Computed values

## BaCoGaN$_{2}$ in C2/c
r2SCAN results
ΔH$_{f}$: -0.4 eV atom⁻¹

## Co2As in Pnma
r2SCAN results
ΔH$_{f}$: 0.0 eV atom⁻¹
measured: Co2As (phase not stated): formation enthalpy = -39.7 kJ/mol, or -0.137 eV/atom (298.15 K)

## AgSbTe$_{3}$ in C2
r²SCAN+rVV10 results
ΔH$_{f}$: -0.1 eV atom⁻¹

## CuGe$_{2}$In$_{2}$N$_{5}$ in Cmc2$_{1}$
r2SCAN results
ΔH$_{f}$: 0.0 eV atom⁻¹

## BiLaO$_{6}$Sb in P2$_{1}$/c
r²SCAN+rVV10 results
ΔH$_{f}$: -2.1 eV atom⁻¹

## LaP$_{2}$V in F-43m
r²SCAN+rVV10 results
ΔH$_{f}$: -1.1 eV atom⁻¹

## CuSiF6·4H2O in P21/c
r²SCAN+U+rVV10 results
ΔH$_{f}$: -1.8 eV atom⁻¹

## Al$_{13}$Fe$_{9}$Ge$_{2}$ in P2/m
r2SCAN results
ΔH$_{f}$: -0.2 eV atom⁻¹

## NiO in P6$_{3}$/mmc
r²SCAN+U+rVV10 results
ΔH$_{f}$: -1.1 eV atom⁻¹
measured: NiO (cubic, Fm-3m): formation enthalpy = -240 kJ/mol (298 K)

## OSi in C2
r2SCAN results
ΔH$_{f}$: -2.2 eV atom⁻¹
measured: OSi (amorphous): formation enthalpy = -103 kcal/mol

## Co$_{2}$InTi in Fm-3m
r2SCAN results
ΔH$_{f}$: -0.3 eV atom⁻¹

## Fe2ScSbS5 in C2/m
r²SCAN+rVV10 results
ΔH$_{f}$: -0.9 eV atom⁻¹

## PtO2(NO2)(NO3) in P312
r²SCAN+rVV10 results
ΔH$_{f}$: -0.3 eV atom⁻¹

## MgO$_{4}$Zn$_{3}$ in I4/mmm
r2SCAN results
ΔH$_{f}$: -1.9 eV atom⁻¹

## F$_{6}$GeRb$_{2}$ in Cc
r2SCAN results
ΔH$_{f}$: -2.8 eV atom⁻¹

## MoN$_{4}$Y$_{2}$ in Fddd
r2SCAN results
ΔH$_{f}$: -1.4 eV atom⁻¹